Computed values

Q: What does MACE-MPA-0 (machine-learned potential) give for a free-standing 2D crystal of SnTiS$_2$TeSe?
A: The energy of mixing from TiSnS2Se2 and TiSnS2Te2 as such sheets is -1.335 meV/atom.